Computed values

r²SCAN run on Sn3Ti2C5 (P3m1) finished: electron effective mass m* = 0.71 mₑ
r²SCAN run on PtSn2HfS8 (C2/m), +1.5% biaxial strain in the (100) plane finished: average volume per atom = 23 Å³/atom